1. CsO2Cl [Cmcm], -1.5% biaxial strain in the (100) plane: HSE06 distance from Cs to its farthest first-shell neighbor 3.350 Å, out-of-plane strain normal to (100) 1.391 %
2. Cs4Ag2PAs [Amm2], +0.8% biaxial strain in the (100) plane: HSE06 distance from Cs to its farthest first-shell neighbor 4.490 Å, out-of-plane strain normal to (100) -0.768 %
3. monoclinic Cs2I6RbTl3 [C2/m], (001) in-plane biaxial strain of -3.6%: HSE06 distance from Cs to its farthest first-shell neighbor 3.810 Å, out-of-plane strain normal to (001) 4.324 %